First-principles data

Negative charge carriers (e⁻) in SrGa$_{2}$Se$_{2}$S$_{2}$ in Cccm, no. 66 was studied in r2SCAN with spin–orbit coupling, where its maximum PF/τ at 300 K with a Seebeck coefficient of at least 100 μV/K in magnitude equals 2.8 ×10¹⁰ W/(m K² s) and its maximum PF/τ at 600 K with a Seebeck coefficient of at least 100 μV/K in magnitude equals 17 ×10¹⁰ W/(m K² s).
ullmannite-type BiIrTe was studied in r2SCAN, where its most intense Raman peak equals 158 1/cm, its percent area of the most intense Raman band equals 77, its scattering efficiency of the most intense Raman band equals 54000 ×10⁻⁹ per cm per sr, its Raman scattering efficiency integrated over the whole spectrum equals 70000 ×10⁻⁹ per cm per sr and its average electronic permittivity ε$_{el}$ equals 23.36.